{"compound": "Cd₂GeSe₄", "space_group": "I-42m, no. 121", "method": "PBEsol", "elastic stiffness coefficient c33 [GPa]": 38.82, "elastic stiffness coefficient c44 [GPa]": 21.08, "Voigt-Reuss-Hill Poisson ratio ν_VRH": 0.301, "longitudinal sound speed in the polycrystalline material [km/s]": 2.984, "transverse acoustic velocity vT in polycrystalline form [km/s]": 1.592, "Debye characteristic temperature from elastic data [K]": 175.4}
{"compound": "LuTi₃N₄", "space_group": "P6₃/mmc, no. 194", "method": "HSE12s", "elastic stiffness coefficient c33 [GPa]": 555.4, "elastic stiffness coefficient c44 [GPa]": 197.7, "Voigt-Reuss-Hill Poisson ratio ν_VRH": 0.220, "longitudinal sound speed in the polycrystalline material [km/s]": 8.393, "transverse acoustic velocity vT in polycrystalline form [km/s]": 5.030, "Debye characteristic temperature from elastic data [K]": 767.2}
{"compound": "Na2LaYS4", "space_group": "I-4m2", "method": "PBEsol", "elastic stiffness coefficient c33 [GPa]": 63.74, "elastic stiffness coefficient c44 [GPa]": 23.72, "Voigt-Reuss-Hill Poisson ratio ν_VRH": 0.258, "longitudinal sound speed in the polycrystalline material [km/s]": 5.056, "transverse acoustic velocity vT in polycrystalline form [km/s]": 2.889, "Debye characteristic temperature from elastic data [K]": 334.9}
{"compound": "ordered IrIn₀.₂Al₀.₈", "space_group": "P4/mmm, no. 123", "method": "PBEsol", "elastic stiffness coefficient c33 [GPa]": 337.8, "elastic stiffness coefficient c44 [GPa]": 108.1, "Voigt-Reuss-Hill Poisson ratio ν_VRH": 0.294, "longitudinal sound speed in the polycrystalline material [km/s]": 5.197, "transverse acoustic velocity vT in polycrystalline form [km/s]": 2.805, "Debye characteristic temperature from elastic data [K]": 386.6}
{"compound": "YSc₄GaN₆", "space_group": "P3m1, no. 156", "system": "lattice fixed to that of YSc₄InN₆", "method": "PBEsol", "elastic stiffness coefficient c33 [GPa]": 368.3, "elastic stiffness coefficient c44 [GPa]": 80.73, "Voigt-Reuss-Hill Poisson ratio ν_VRH": 0.267, "longitudinal sound speed in the polycrystalline material [km/s]": 7.685, "transverse acoustic velocity vT in polycrystalline form [km/s]": 4.335, "Debye characteristic temperature from elastic data [K]": 629.0}
{"compound": "Cd2HgSe3", "space_group": "P3m1", "method": "r²SCAN", "elastic stiffness coefficient c33 [GPa]": 79.87, "elastic stiffness coefficient c44 [GPa]": 12.66, "Voigt-Reuss-Hill Poisson ratio ν_VRH": 0.369, "longitudinal sound speed in the polycrystalline material [km/s]": 3.361, "transverse acoustic velocity vT in polycrystalline form [km/s]": 1.530, "Debye characteristic temperature from elastic data [K]": 166.8}
{"compound": "Zr₃C₂", "space_group": "P4/mbm, no. 127", "method": "HSE06", "elastic stiffness coefficient c33 [GPa]": 343.1, "elastic stiffness coefficient c44 [GPa]": 125.4, "Voigt-Reuss-Hill Poisson ratio ν_VRH": 0.236, "longitudinal sound speed in the polycrystalline material [km/s]": 6.707, "transverse acoustic velocity vT in polycrystalline form [km/s]": 3.943, "Debye characteristic temperature from elastic data [K]": 547.2}
{"compound": "Sc₃Ir₂Mg₃", "space_group": "P-62m, no. 189", "method": "PBEsol", "elastic stiffness coefficient c33 [GPa]": 129.3, "elastic stiffness coefficient c44 [GPa]": 39.59, "Voigt-Reuss-Hill Poisson ratio ν_VRH": 0.338, "longitudinal sound speed in the polycrystalline material [km/s]": 4.624, "transverse acoustic velocity vT in polycrystalline form [km/s]": 2.287, "Debye characteristic temperature from elastic data [K]": 284.8}
{"compound": "CoMoAs₂", "space_group": "P6₃/mmc, no. 194", "method": "r²SCAN", "elastic stiffness coefficient c33 [GPa]": 338.5, "elastic stiffness coefficient c44 [GPa]": 141.8, "Voigt-Reuss-Hill Poisson ratio ν_VRH": 0.263, "longitudinal sound speed in the polycrystalline material [km/s]": 6.157, "transverse acoustic velocity vT in polycrystalline form [km/s]": 3.493, "Debye characteristic temperature from elastic data [K]": 470.7}
{"compound": "Sr2Ni3", "space_group": "P-3m1", "method": "HSE06", "elastic stiffness coefficient c33 [GPa]": 49.32, "elastic stiffness coefficient c44 [GPa]": 4.97, "Voigt-Reuss-Hill Poisson ratio ν_VRH": 0.302}
{"compound": "ScTiSnN", "space_group": "P-3m1, no. 164", "method": "PBEsol", "elastic stiffness coefficient c33 [GPa]": 257.5, "elastic stiffness coefficient c44 [GPa]": 85.39, "Voigt-Reuss-Hill Poisson ratio ν_VRH": 0.233, "longitudinal sound speed in the polycrystalline material [km/s]": 6.366, "transverse acoustic velocity vT in polycrystalline form [km/s]": 3.757, "Debye characteristic temperature from elastic data [K]": 499.4}
{"compound": "Ta₄Nb₃", "space_group": "P6/mmm, no. 191", "method": "PBEsol", "elastic stiffness coefficient c33 [GPa]": 315.9, "elastic stiffness coefficient c44 [GPa]": 31.86, "Voigt-Reuss-Hill Poisson ratio ν_VRH": 0.381, "longitudinal sound speed in the polycrystalline material [km/s]": 4.449, "transverse acoustic velocity vT in polycrystalline form [km/s]": 1.952, "Debye characteristic temperature from elastic data [K]": 250.2}
{"compound": "ordered Hg₀.₅Zn₀.₅Se", "space_group": "P6₃mc, no. 186", "method": "r²SCAN", "elastic stiffness coefficient c33 [GPa]": 104.0, "elastic stiffness coefficient c44 [GPa]": 17.53, "Voigt-Reuss-Hill Poisson ratio ν_VRH": 0.343, "longitudinal sound speed in the polycrystalline material [km/s]": 3.469, "transverse acoustic velocity vT in polycrystalline form [km/s]": 1.694, "Debye characteristic temperature from elastic data [K]": 191.4}
{"compound": "La4Tl3", "space_group": "R-3", "method": "PBEsol", "elastic stiffness coefficient c33 [GPa]": 83.29, "elastic stiffness coefficient c44 [GPa]": 12.16, "Voigt-Reuss-Hill Poisson ratio ν_VRH": 0.350, "longitudinal sound speed in the polycrystalline material [km/s]": 2.759, "transverse acoustic velocity vT in polycrystalline form [km/s]": 1.327, "Debye characteristic temperature from elastic data [K]": 142.8}
{"compound": "YSc₂In₂N₅", "space_group": "I4/mmm, no. 139", "method": "PBEsol", "elastic stiffness coefficient c33 [GPa]": 321.9, "elastic stiffness coefficient c44 [GPa]": 122.5, "Voigt-Reuss-Hill Poisson ratio ν_VRH": 0.232, "longitudinal sound speed in the polycrystalline material [km/s]": 7.330, "transverse acoustic velocity vT in polycrystalline form [km/s]": 4.328, "Debye characteristic temperature from elastic data [K]": 615.9}
{"compound": "Cd3BeS3Se", "space_group": "P4/mmm", "method": "PBEsol", "elastic stiffness coefficient c33 [GPa]": 153.5, "elastic stiffness coefficient c44 [GPa]": 39.09, "Voigt-Reuss-Hill Poisson ratio ν_VRH": 0.295, "longitudinal sound speed in the polycrystalline material [km/s]": 4.960, "transverse acoustic velocity vT in polycrystalline form [km/s]": 2.673, "Debye characteristic temperature from elastic data [K]": 333.0}